When the (110) surface plane of GaGe<sub>2</sub>Sb [I-42d] (8.4 Å thin film) is calculated with r2SCAN+SOC, the density of states within about 0.2 eV of the Fermi level is 0.121 states/eV per atom.
We ran GGA-PBEsol on the (100) surface of MgAg8Sn2 [C2/m] (14.6 Å film) and found that its density of states within about 0.2 eV of the Fermi level is 0.287 states/eV per atom.
When the (001) surface plane of dinickel boride [Pnma] (12.5 Å thin film) is calculated with HSE12, the density of states within about 0.2 eV of the Fermi level is 0.328 states/eV per atom.
We ran HSE12s on the (110) surface plane of Rh-Pt compound RhPt [I4<sub>1</sub>/amd] (9.5 Å thin film) and found that its density of states within about 0.2 eV of the Fermi level is 0.959 states/eV per atom.